Relaxed structures from a DFT study of a free-standing (101) film of 6 cation layers cut from tetragonal (P42/nmc) Hf0.5Zr0.5O2; indexed on a 3.6 × 3.6 × 5.2 Å cell, Hf and Zr in alternate planes, bare, doped with 2 Dy for Hf and 1 O vacancy per 45 Å² cell

They can include metastable forms, forms that only their symmetry keeps from distorting, and reference structures, such as a clean host or a free molecule. Many lattices were held, and may come from another functional. Learned potentials proposed many of the starting structures, and made any amorphous part.

A film (2 Dy, 10 Hf, 47 O and 12 Zr atoms), relaxed in r2SCAN+rVV10:
71
Lattice="7.1594 0 0 3.5797 6.2971 0 0 0 30.5" pbc="T T F"
O 3.632 0.265 7.016
O 7.188 0.266 7.016
O 5.403 3.765 7.202
O 8.982 3.752 7.209
Hf 3.616 4.678 7.842
Hf 7.19 4.677 7.842
Zr 5.395 1.424 7.922
Zr 1.814 1.455 7.93
O 3.613 2.35 8.507
O 7.186 2.35 8.509
O 5.405 5.863 8.743
O 8.987 5.853 8.756
O 3.62 4.47 9.908
O 7.191 4.471 9.907
O 1.821 1.703 10.151
O 5.4 1.692 10.161
Hf 3.613 2.586 10.749
Hf 7.187 2.586 10.749
Zr 5.402 5.695 10.796
Zr 8.982 5.704 10.815
O 3.604 0.288 11.396
O 7.2 0.289 11.395
O 5.405 3.802 11.637
O 8.983 3.798 11.633
O 3.62 2.393 12.829
O 7.186 2.392 12.83
O 5.402 5.923 13.139
O 8.983 5.956 13.123
Hf 3.603 0.52 13.703
Hf 7.202 0.52 13.703
Zr 8.983 3.637 13.714
Zr 5.403 3.675 13.733
O 3.59 4.517 14.33
O 7.215 4.518 14.329
O 1.824 1.763 14.564
O 5.402 1.754 14.564
O 3.546 0.331 15.775
O 7.26 0.331 15.775
O 5.403 3.98 16.027
O 8.982 3.837 16.077
Zr 5.402 1.562 16.591
Zr 1.823 1.606 16.67
Hf 3.588 4.742 16.664
Hf 7.217 4.742 16.665
O 3.677 2.507 17.194
O 7.127 2.507 17.194
O 8.983 5.963 17.383
O 5.402 6.003 17.623
O 3.436 4.571 18.822
O 7.37 4.571 18.822
O 5.402 1.667 18.896
O 1.822 2.143 18.873
Hf 3.674 2.606 19.524
Hf 7.13 2.607 19.525
Zr 8.981 5.93 19.543
Zr 5.401 5.688 19.676
O 3.551 0.524 20.108
O 7.253 0.524 20.11
O 5.402 3.722 20.33
O 3.251 2.793 21.462
O 7.551 2.795 21.464
O 8.982 5.522 21.555
O 5.403 5.807 21.747
Dy 3.579 0.611 22.5
Dy 7.225 0.611 22.501
Zr 5.405 3.808 22.555
Zr 8.984 3.646 22.781
O 5.402 1.817 23.031
O 3.677 4.577 23.396
O 7.131 4.578 23.397
O 1.823 1.735 23.484

A film (2 Dy, 10 Hf, 47 O and 12 Zr atoms), relaxed in r2SCAN+rVV10:
71
Lattice="7.1594 0 0 3.5797 6.2971 0 0 0 30.5" pbc="T T F"
O 3.556 0.252 7.011
O 7.165 0.253 7.013
O 5.372 3.74 7.206
O 8.952 3.754 7.198
Hf 3.578 4.666 7.839
Hf 7.164 4.666 7.839
Zr 1.802 1.41 7.918
Zr 5.382 1.447 7.928
O 3.581 2.337 8.505
O 7.169 2.338 8.505
O 8.945 5.853 8.74
O 5.366 5.841 8.755
O 3.573 4.457 9.904
O 7.164 4.458 9.905
O 5.375 1.693 10.149
O 1.795 1.681 10.16
Hf 3.581 2.574 10.748
Hf 7.168 2.574 10.748
Zr 5.373 5.694 10.814
Zr 8.952 5.683 10.793
O 3.591 0.277 11.393
O 7.154 0.277 11.393
O 5.37 3.789 11.633
O 8.949 3.793 11.637
O 3.574 2.382 12.829
O 7.168 2.382 12.829
O 5.372 5.949 13.123
O 8.952 5.914 13.14
Hf 3.592 0.512 13.704
Hf 7.152 0.512 13.704
Zr 5.372 3.629 13.714
Zr 8.952 3.668 13.734
O 3.605 4.509 14.331
O 7.139 4.509 14.331
O 1.792 1.748 14.566
O 5.371 1.757 14.566
O 3.65 0.324 15.776
O 7.093 0.324 15.776
O 8.951 3.973 16.032
O 5.372 3.832 16.081
Zr 1.792 1.559 16.594
Zr 5.371 1.601 16.673
Hf 3.606 4.737 16.669
Hf 7.137 4.737 16.669
O 3.517 2.501 17.199
O 7.226 2.501 17.199
O 5.371 5.961 17.387
O 8.951 5.999 17.627
O 3.759 4.568 18.826
O 6.984 4.568 18.826
O 1.791 1.665 18.902
O 5.371 2.14 18.877
Hf 3.52 2.604 19.529
Hf 7.222 2.604 19.529
Zr 5.371 5.929 19.547
Zr 8.95 5.686 19.68
O 3.642 0.522 20.112
O 7.099 0.522 20.112
O 8.951 3.722 20.335
O 3.942 2.792 21.467
O 6.8 2.791 21.467
O 5.371 5.522 21.559
O 8.951 5.807 21.751
Dy 3.614 0.611 22.504
Dy 7.128 0.611 22.504
Zr 8.951 3.809 22.559
Zr 5.371 3.646 22.786
O 1.791 1.817 23.035
O 3.519 4.577 23.4
O 7.224 4.577 23.399
O 5.371 1.736 23.489

A film (2 Dy, 10 Hf, 47 O and 12 Zr atoms), relaxed in r2SCAN+rVV10:
71
Lattice="7.1594 0 0 3.5797 6.2971 0 0 0 30.8" pbc="T T F"
O 7.66 6.04 7.005
O 7.17 0.313 7.084
O 5.159 3.56 7.221
O 8.951 3.538 7.62
Zr 5.232 1.152 7.864
Hf 6.921 4.424 7.968
Hf 3.568 4.679 8.013
Zr 1.468 1.484 8.187
O 5.368 5.753 8.685
O 3.514 1.693 8.805
O 6.86 2.369 8.751
O 9.406 5.948 9.142
O 4.005 4.042 9.912
O 7.176 4.588 9.979
O 1.483 1.5 10.29
O 5.331 1.63 10.919
Hf 3.349 2.371 10.916
Zr 5.246 5.583 10.857
Hf 7.04 2.71 11.016
Zr 8.722 5.789 11.109
O 8.937 3.751 11.609
O 3.286 0.338 11.666
O 3.541 5.957 11.809
O 5.836 4.026 12.082
O 7.596 2.044 12.89
O 3.596 2.588 12.954
O 8.666 5.815 13.285
Zr 8.846 3.597 13.804
Hf 6.934 0.389 13.918
O 5.353 5.95 13.894
Hf 3.494 0.718 14.003
Zr 5.153 3.802 14.079
O 5.371 1.778 14.6
O 3.309 4.641 14.635
O 7.135 3.981 14.766
O 2.268 2.044 15.057
O 4.042 0.07 15.878
O 7.179 0.601 15.94
O 5.102 3.83 16.259
Zr 5.282 1.61 16.815
O 8.94 3.976 16.843
Hf 6.95 4.7 16.867
Zr 1.604 1.843 17.045
Hf 3.499 5.025 16.981
O 5.396 6.092 17.528
O 6.913 2.666 17.612
O 3.566 2.007 17.756
O 5.892 0.061 18.062
O 4.005 4.405 18.872
O 7.206 4.921 18.904
O 1.549 1.867 19.24
Zr 5.31 5.961 19.681
O 5.379 1.977 19.803
Hf 3.412 2.694 19.928
Hf 7.085 3.08 19.923
Zr 8.84 6.118 20.092
O 8.993 4.037 20.534
O 3.359 0.604 20.619
O 0.144 0.211 20.786
O 5.739 4.445 20.969
O 7.189 2.654 21.906
O 3.677 2.803 21.974
O 8.899 6.047 22.167
Dy 8.965 3.861 22.792
Zr 7.093 0.762 22.886
Zr 5.457 3.778 22.91
Dy 3.637 0.776 23.069
O 3.923 5.068 23.457
O 1.659 1.566 23.598
O 6.985 4.851 23.623
O 5.522 1.848 23.795

A film (2 Dy, 10 Hf, 47 O and 12 Zr atoms), relaxed in r2SCAN+rVV10:
71
Lattice="7.1594 0 0 3.5797 6.2971 0 0 0 30.5" pbc="T T F"
O 3.555 0.259 7.03
O 7.134 0.264 7.01
O 5.369 3.75 7.212
O 8.931 3.757 7.206
Hf 7.15 4.669 7.841
Zr 1.794 1.43 7.927
Zr 5.374 1.439 7.932
Hf 3.567 4.676 7.852
O 7.159 2.333 8.533
O 3.57 2.361 8.489
O 5.332 5.853 8.752
O 8.949 5.85 8.753
O 3.571 4.461 9.927
O 7.138 4.471 9.898
O 1.802 1.684 10.162
O 5.347 1.696 10.151
Hf 3.573 2.58 10.747
Hf 7.158 2.578 10.752
Zr 5.364 5.694 10.813
Zr 8.939 5.689 10.808
O 3.579 0.261 11.431
O 7.144 0.312 11.359
O 5.386 3.784 11.641
O 8.904 3.794 11.634
O 3.546 2.395 12.81
O 7.169 2.383 12.865
O 5.332 5.939 13.117
O 8.972 5.913 13.141
Hf 3.577 0.509 13.715
Hf 7.149 0.516 13.695
Zr 5.364 3.638 13.718
Zr 8.94 3.642 13.736
O 7.134 4.555 14.271
O 3.59 4.466 14.396
O 1.847 1.733 14.592
O 5.293 1.755 14.559
O 7.116 0.363 15.718
O 3.617 0.312 15.824
O 8.884 3.888 16.028
O 5.423 3.83 16.089
Zr 1.783 1.576 16.643
Hf 3.579 4.738 16.639
Zr 5.364 1.601 16.652
Hf 7.148 4.746 16.665
O 3.544 2.531 17.191
O 7.182 2.41 17.359
O 5.254 5.976 17.444
O 9.087 5.961 17.479
O 7.223 4.714 18.734
O 3.512 4.539 18.822
O 5.207 1.659 18.973
O 1.942 1.716 19.214
Zr 8.946 5.789 19.51
Dy 7.145 2.646 19.704
Zr 3.617 2.69 19.736
Dy 5.392 5.821 19.657
O 5.359 3.781 20.539
O 6.926 0.355 20.641
O 3.842 0.254 20.719
O 8.937 4.01 20.754
O 3.655 2.559 21.937
O 7.035 2.575 22.09
O 5.347 5.815 22.053
Zr 5.355 3.846 22.497
Hf 3.516 0.548 22.683
Hf 7.207 0.573 22.665
Zr 8.925 3.58 22.72
O 3.389 4.783 23.279
O 7.319 4.808 23.296
O 5.357 0.909 23.392
O 1.796 1.585 23.49

A film (2 Dy, 10 Hf, 47 O and 12 Zr atoms), relaxed in r2SCAN+rVV10:
71
Lattice="7.1594 0 0 3.5797 6.2971 0 0 0 30.5" pbc="T T F"
O 3.615 0.269 7.028
O 7.192 0.27 7.025
O 5.397 3.766 7.212
O 8.974 3.756 7.218
Zr 1.808 1.45 7.938
Zr 5.389 1.435 7.934
Hf 3.608 4.682 7.853
Hf 7.186 4.681 7.851
O 3.608 2.356 8.516
O 7.178 2.352 8.521
O 5.396 5.86 8.759
O 8.983 5.86 8.76
O 3.601 4.472 9.92
O 7.196 4.474 9.916
O 1.816 1.706 10.158
O 5.392 1.692 10.169
Hf 3.606 2.587 10.755
Hf 7.181 2.588 10.756
Zr 5.396 5.699 10.812
Zr 8.975 5.702 10.822
O 3.597 0.292 11.404
O 7.194 0.296 11.399
O 5.401 3.803 11.635
O 8.973 3.792 11.65
O 3.626 2.396 12.841
O 7.166 2.394 12.846
O 5.394 5.924 13.149
O 8.978 5.953 13.121
Hf 3.603 0.52 13.712
Hf 7.19 0.52 13.712
Zr 8.977 3.638 13.73
Zr 5.398 3.65 13.734
O 3.587 4.524 14.337
O 7.206 4.527 14.332
O 5.392 1.738 14.586
O 1.82 1.758 14.573
O 3.586 0.351 15.785
O 7.205 0.353 15.782
O 5.398 3.882 15.997
O 8.973 3.844 16.094
Zr 5.394 1.59 16.631
Hf 3.612 4.745 16.642
Hf 7.18 4.746 16.642
Zr 1.813 1.604 16.687
O 3.656 2.516 17.278
O 7.133 2.513 17.281
O 5.392 5.899 17.429
O 8.978 5.977 17.465
O 3.578 4.747 18.776
O 7.212 4.749 18.773
O 1.816 1.601 18.905
O 5.394 1.522 19.231
Zr 5.394 5.828 19.486
Zr 8.975 5.796 19.563
Dy 3.584 2.653 19.726
Dy 7.205 2.654 19.726
O 8.974 3.885 20.503
O 0.259 0.31 20.65
O 3.37 0.308 20.65
O 5.396 4.004 20.725
O 8.975 5.893 21.942
O 3.465 2.596 22.061
O 7.326 2.595 22.062
Zr 8.975 3.934 22.478
Hf 3.66 0.594 22.651
Hf 7.13 0.594 22.651
Zr 5.396 3.605 22.701
O 3.746 4.827 23.261
O 7.045 4.827 23.261
O 1.816 0.833 23.373
O 5.395 1.613 23.475

A film (2 Dy, 10 Hf, 47 O and 12 Zr atoms), relaxed in r2SCAN+rVV10:
71
Lattice="7.1594 0 0 3.5797 6.2971 0 0 0 30.6" pbc="T T F"
O 3.581 0.32 7.015
O 7.195 0.319 7.019
O 5.387 3.815 7.194
O 8.97 3.801 7.209
Hf 3.601 4.727 7.841
Hf 7.177 4.728 7.843
Zr 1.81 1.486 7.927
Zr 5.389 1.49 7.921
O 3.613 2.405 8.509
O 7.165 2.409 8.505
O 8.964 5.911 8.732
O 5.391 5.894 8.756
O 3.576 4.525 9.91
O 7.201 4.523 9.914
O 1.808 1.753 10.13
O 5.391 1.721 10.161
Hf 3.604 2.629 10.743
Hf 7.176 2.629 10.742
Zr 5.39 5.733 10.809
Zr 8.97 5.749 10.801
O 7.199 0.348 11.398
O 3.58 0.352 11.394
O 5.384 3.836 11.616
O 8.971 3.817 11.625
O 3.615 2.455 12.838
O 7.159 2.457 12.834
O 8.967 5.961 13.052
O 5.39 5.929 13.153
Hf 3.608 0.555 13.694
Hf 7.169 0.555 13.693
Zr 5.388 3.686 13.749
Zr 8.968 3.681 13.675
O 3.543 4.602 14.348
O 7.233 4.599 14.35
O 5.39 1.691 14.477
O 1.804 1.773 14.518
O 3.573 0.553 15.816
O 7.202 0.551 15.818
O 5.388 3.677 15.966
O 8.969 3.589 16.334
Zr 1.805 1.561 16.61
Zr 5.387 1.618 16.563
Dy 3.62 4.753 16.763
Dy 7.156 4.752 16.761
O 5.389 5.973 17.515
O 8.967 6.091 17.733
O 3.849 2.352 17.774
O 6.931 2.351 17.771
O 3.726 4.686 19.128
O 7.051 4.686 19.126
O 1.809 1.644 19.152
Zr 5.389 5.928 19.568
Zr 8.968 5.704 19.727
Hf 3.506 2.688 19.792
Hf 7.271 2.688 19.791
O 3.837 0.649 20.356
O 6.937 0.65 20.354
O 8.968 3.764 20.452
O 5.389 3.129 20.56
O 5.387 5.76 21.61
O 3.32 2.505 21.983
O 7.458 2.505 21.983
O 8.968 5.72 21.989
Hf 3.493 0.477 22.558
Hf 7.282 0.478 22.559
Zr 5.388 3.498 22.629
Zr 8.968 3.829 22.65
O 5.389 1.563 23.297
O 3.719 4.658 23.329
O 7.057 4.658 23.328
O 1.808 1.013 23.585

A film (2 Dy, 10 Hf, 47 O and 12 Zr atoms), relaxed in r2SCAN+rVV10:
71
Lattice="7.1594 0 0 3.5797 6.2971 0 0 0 30.8" pbc="T T F"
O 3.921 0.252 7.014
O 5.13 4.385 7.187
O 8.813 3.63 7.305
O 7.11 0.407 7.667
Hf 6.921 4.869 7.951
Hf 3.362 4.584 8.056
Zr 5.233 1.167 8.258
Zr 1.468 1.784 8.266
O 3.595 2.488 8.662
O 6.731 2.783 8.752
O 8.727 5.54 9.036
O 5.886 6.163 9.206
O 3.704 4.664 10.085
O 1.572 2.335 10.161
O 5.279 1.377 10.38
Hf 3.545 2.546 10.841
Hf 6.894 2.521 11.091
O 7.284 4.589 11.071
Zr 9.177 5.499 11.18
Zr 5.449 5.606 11.238
O 7.326 0.518 11.575
O 3.17 0.854 11.848
O 5.131 3.485 11.889
O 2.453 3.681 12.161
O 7.192 2.583 13.144
O 9.115 5.915 13.229
O 5.195 5.691 13.378
Hf 7.208 0.669 13.99
Dy 3.59 0.493 14.064
Zr 5.51 3.709 14.212
Zr 8.919 3.697 14.155
O 1.851 1.741 14.706
O 5.343 1.73 14.75
O 3.608 4.14 14.718
O 7.233 4.695 14.651
O 7.2 0.403 15.961
O 3.565 0.389 16.274
O 5.612 3.749 16.352
O 8.776 3.709 16.404
Dy 3.605 4.693 17.048
Zr 1.827 1.564 17.097
Zr 5.39 1.551 17.051
Hf 7.201 4.831 17.106
O 3.635 2.477 17.644
O 7.16 2.212 17.819
O 5.379 5.927 17.928
O 8.982 5.947 17.888
O 7.206 4.517 19.105
O 3.574 4.55 19.304
O 5.334 1.716 19.419
O 1.876 1.77 19.355
Hf 3.61 2.639 19.995
Hf 7.181 2.603 20.001
Zr 5.38 5.722 20.049
Zr 8.988 5.737 20.05
O 7.207 0.434 20.614
O 3.584 0.305 20.688
O 5.48 3.817 20.865
O 8.864 3.813 20.899
O 3.609 2.477 22.023
O 7.149 2.438 22.102
O 9.013 5.985 22.237
O 5.353 5.944 22.271
Hf 3.606 0.556 22.835
Hf 7.197 0.565 22.849
Zr 5.382 3.61 22.964
Zr 8.965 3.624 22.97
O 3.587 4.576 23.611
O 7.189 4.639 23.572
O 1.841 1.7 23.755
O 5.32 1.705 23.786

A film (2 Dy, 10 Hf, 47 O and 12 Zr atoms), relaxed in r2SCAN+rVV10:
71
Lattice="7.1594 0 0 3.5797 6.2971 0 0 0 30.9" pbc="T T F"
O 5.38 4.147 7.025
O 3.479 0.547 7.348
O 7.237 0.611 7.264
O 8.88 3.632 7.333
Zr 1.753 1.656 7.93
Hf 7.054 4.745 8.037
Zr 5.353 1.402 8.114
Hf 3.69 4.731 8.059
O 3.844 2.766 8.734
O 9.016 5.776 8.679
O 6.864 2.718 8.762
O 5.295 5.711 8.954
O 1.819 1.787 9.948
O 7.273 4.76 10.17
O 5.263 1.42 10.289
O 3.428 4.66 10.288
Hf 7.149 2.608 10.828
Hf 3.538 2.62 10.894
Zr 5.342 5.702 11
Zr 8.947 5.713 10.951
O 7.295 0.612 11.54
O 5.415 3.66 11.514
O 3.349 0.57 11.709
O 8.84 3.502 11.707
O 7.047 2.531 13.076
O 9.146 5.657 13.085
O 3.587 2.87 13.21
O 5.036 5.562 13.292
Hf 7.097 0.574 13.813
Zr 8.806 3.51 13.809
Dy 3.524 0.494 13.933
Zr 5.426 3.593 13.866
O 7.223 4.603 14.481
O 1.634 1.571 14.668
O 5.379 1.603 14.692
O 10.432 6.156 15.712
O 5.112 4.001 15.877
O 9.24 3.696 16.036
O 3.521 0.446 16.168
Zr 5.433 1.303 16.78
Dy 7.173 4.588 16.764
Zr 1.967 1.648 16.899
O 7.159 2.292 16.944
Hf 3.603 4.669 17.061
O 3.827 2.508 17.599
O 8.998 5.777 17.823
O 5.087 6.053 17.829
O 6.772 4.221 18.902
O 1.783 2.229 19.04
O 5.632 1.675 19.232
O 3.547 4.509 19.234
Hf 3.772 2.476 19.751
Zr 5.483 5.526 19.83
O 3.599 0.363 19.913
Zr 9.129 5.891 19.93
Hf 7.263 2.658 20.061
O 0.269 0.462 20.561
O 5.29 3.648 20.898
O 8.52 4.182 20.976
O 3.102 2.283 21.709
O 5.404 0.261 22.078
O 5.657 5.897 22.082
O 7.129 2.479 22.199
Hf 0.302 0.46 22.638
Zr 8.938 3.575 22.886
Zr 5.548 3.809 22.929
Hf 3.664 0.785 22.974
O 3.556 4.764 23.266
O 7.332 4.718 23.651
O 1.75 1.586 23.769
O 4.777 2.211 23.875
